DFT results

amorphous In-Zn oxide (In:Zn = 5:1), O atom (of a hydroxyl; neighbours In at 2.27 Å (which has 5 O), In at 2.39 Å (6 O), In at 2.43 Å (6 O); H at 0.976 Å; 0.98 Å from the defect) at interstitial H (charge +1; as a hydroxyl; nearest metals In at 2.4 Å, In at 2.5 Å, In at 2.6 Å, In at 2.8 Å and In at 3.3 Å), 1 eV broadening, energy scale calibrated to ZnO's measured peak by r²SCAN with half a core hole (remark: such values missed their lab check; a learned potential made the glass) => O K-edge onset energy (σ = 0.25 Mb) 532.86 eV, O K-edge absorption centroid position in the 528–548 eV window 539.33 eV, position of the 1st of 2 absorption peaks at the O K edge 534.5 eV, energy of the 2nd of 2 maxima in the oxygen K-edge X-ray absorption spectrum 538.9 eV
amorphous In-Ga-Zn oxide (In:Ga:Zn = 1:3:2), O atom (neighbours Ga at 1.92 Å (which has 4 O), Ga at 1.94 Å (4 O), Zn at 2.01 Å (3 O), Zn at 2.07 Å (4 O); 3.51 Å from the defect) at an O vacancy holding one H (charge +1; as H on metal; the missing O was bonded to 1 Ga and 3 Zn; nearest metals Zn at 1.9 Å, Zn at 1.9 Å, Ga at 2.4 Å, Zn at 3.0 Å and Ga at 3.4 Å) by LAK on r²SCAN geometries (remark: such values missed their lab check; a learned potential made the glass) => ¹⁷O C_Q 2.46 MHz, η_Q 0.73
amorphous Al2O3 on bixbyite In2O3(001), O atom (bonded to 2 Al at 1.70 to 1.72 Å with an angle of 132°; 2.9 Å from the defect's centre; 4.7 Å into the amorphous Al2O3 from the interface) at an O vacancy (charge +2; 1.9 Å into the amorphous Al2O3 from the interface) in a stack by PBEsol ΔSCF on HSE06 geometries (remark: atoms' shifts narrowly missed their lab check; one small model of the interface; includes a wider rearrangement of the stack) => E_B(O 1s, with defect) − E_B(O 1s, same atom without defect) -1.35 eV, O 1s chemical shift due to initial-state effects, relative to the same atom in the defect-free system -1.33 eV, contribution of final-state screening to the oxygen 1s XPS shift compared with the same atom without the defect -0.02 eV
monoclinic ZrO2 [P21/c], Cl on O's site next to Ga on Zr's site, charge +1, spin 1/2, on the O site with 3 Zr at a mean 2.09 Å, about C1 symmetry, nucleus: Cl with 1 Ga at 2.34 Å and 2 Zr at 2.50 to 2.62 Å, part of the defect, 2.87 Å from the atom with the most spin by hybrid DFT (HSE06) (remark: this charge is never the stable one; the isotropic part lacks core polarization; in a test radical the isotropic part was over 25% off the all-electron value) => smallest-magnitude principal component of A(³⁵Cl) -0.36 MHz, intermediate-magnitude principal value of the ³⁵Cl hyperfine tensor -0.53 MHz, largest-magnitude principal value of the ³⁵Cl hyperfine tensor 10.4 MHz